| compound | space group | method | result |
|---|---|---|---|
| Ba2ZnBiAs | Cmc21 | r2SCAN+rVV10 | interband imaginary permittivity ε″ at 3 eV 15; interband imaginary permittivity ε″ at 5 eV 7.4 |
| SrRh$_{2}$SnBi | P4/nmm, No. 129 | r2SCAN meta-GGA | minimum Rh–Sn interatomic distance 2.66 Å; minimum Rh–Bi interatomic distance 2.71 Å; minimum Sr–Bi interatomic distance 3.47 Å |
| CuAlI$_{2}$Cl$_{2}$ | C2, No. 5 | r2SCAN+rVV10 | theoretical minimum direct energy gap 3.15 eV; theoretical E$_{g}$^SOC 3.07 eV |
| Cs$_{2}$NaAs$_{7}$ | P2$_{1}$/c, No. 14 | r2SCAN+rVV10 | occupation n_5p per Cs atom 6.0; occupied Cs 5p band center relative to the valence band maximum -8.90 eV; occupation n_4s per As atom 1.7; occupied As 4s band center relative to the valence band maximum -10.18 eV; occupation n_4p per As atom 3.5; occupied As 4p band center relative to the valence band maximum -2.53 eV |
| KPaWO$_{6}$ | Imma, No. 74 | r2SCAN shifted to the HSE06 gap | long-wavelength refractive index 2.01; optical dielectric constant 4.03; index of refraction at 589 nm 2.08; Δn (long-wavelength limit) 0.010; Δn at 589 nm 0.008; constringence 18 |
| Na$_{8}$AmSi$_{6}$O$_{18}$ | R$\bar{3}$m, No. 166 | r2SCAN meta-GGA | net magnetization 0.14 T |
| K2AgVCl6 | I4/m | r2SCAN+U+rVV10 shifted to the HSE06 gap | n$_{⊥c}$ (λ = 589 nm) 1.99; refractive index n in the crystallographic c direction at λ = 589 nm 1.84 |
| V$_{5}$B$_{2}$P | I4/mcm, No. 140 | r2SCAN meta-GGA | interband imaginary permittivity ε″ at 3 eV 16; interband imaginary permittivity ε″ at 5 eV 11 |